1. AgBi2In2Pd (F222, #22): DFT (PBEsol) bulk modulus 76 GPa
2. Be5Ti (P6/mmm, #191): HISS bulk modulus 136 GPa
3. CdHgS3Zn (Imm2, #44): PET-OMAD-S (machine-learned potential) bulk modulus 64 GPa
4. Mo2IrNi (Pmmm): r2SCAN meta-GGA bulk modulus 293 GPa
5. Cs2H6Si (Fm-3m, #225): DFT (PBEsol) bulk modulus 19 GPa
6. AsBa2SnZn2 (P-6m2, #187): MACE-MPA-0 (machine-learned potential) bulk modulus 36 GPa
7. Ba2Zr2AsP (Imma): DFT (PBEsol) bulk modulus 24 GPa
8. Ag2Br2Cl2Hg (C2, #5): GFN1-xTB (tight binding) (remark: doubtful: it relaxed to a cell whose proportions differ from the given one's by over 8%) bulk modulus 8 GPa
9. AlGeIn3O8 (Cm, #8): DFT (PBEsol) bulk modulus 114 GPa
10. alpha-strontium: DFT (PBEsol) bulk modulus 13 GPa [observed: bulk modulus = 12 GPa (fcc)]
11. Ga5InP6 (R3, #146): PET-MAD-S 1.6 (machine-learned potential) bulk modulus 77 GPa
12. PSn2Ti3Zr3 (P-62m, #189): PET-OMat-S (machine-learned potential) bulk modulus 118 GPa
13. CHf2InTi (P4/mmm, #123): DFT (PBEsol) bulk modulus 156 GPa
14. Al5CuTi2 (Cmmm, #65): PET-MAD-S 1.6 (machine-learned potential) bulk modulus 102 GPa
15. LiInCu4 (F-43m): PET-OMAD-S (machine-learned potential) bulk modulus 98 GPa
16. AgPd4Pt4Zn (C2/m, #12): DFT (PBEsol) bulk modulus 218 GPa
17. HfZrTi2N4 (Cmmm): DFT (PBEsol) bulk modulus 281 GPa
18. ordered Hf0.5Zr0.5Ta0.5Nb2.5S6 (P1, #1): PET-MAD-S 1.6 (machine-learned potential) bulk modulus 66 GPa
19. Ba4Zn (I4/m, #87): DFT (PBEsol) bulk modulus 12 GPa
20. Ta2P3 (P-6m2): PET-MAD-S 1.6 (machine-learned potential) bulk modulus 147 GPa
21. Al2Fe3In (P4/mmm, #123): r2SCAN meta-GGA (remark: doubtful) bulk modulus 128 GPa
22. CuGaHg2Se4 (I-4, #82): AM05 bulk modulus 57 GPa
23. Ni2Si3 (P6_3/mmc, #194): DFT (PBEsol) bulk modulus 173 GPa
24. Rb3VO4 (rubidium orthovanadate) (P-43m, #215): vdW-DF bulk modulus 34 GPa